First-principles data

Crystal  System  Functional  Remark  Result
missing O atom with N added, near the boundary of amorphous Al₂O₃ on amorphous InGa₃Zn₂O₈  1.1 Å deep in a-InGa₃Zn₂O₈, measured from interface 1  TASK  one site in one model; includes a wider rearrangement of the stack; an unsure charge correction; its depth differs with its charge; the same calculation in HSE06 missed its lab check  (+4/+2) charge transition level above the VBM of amorphous InGa₃Zn₂O₈ 1.01 eV
V_Si near the 4H-SiC/SiO₂ interface, SiO₂ on both polar faces  4H-SiC(0001̄)/SiO₂, C face, interface 2, 3.8 Å inside the SiC, site coordination 4 C  HSE06  one site in one model; the defect moves or rebonds away from this site  total spin moment in charge state +1 1 Bohr magnetons; d_min(C–C) across the vacancy, q = +1 1.57 angstrom; highest Hirshfeld atomic spin density, on C, q = +1 0.48 Bohr magnetons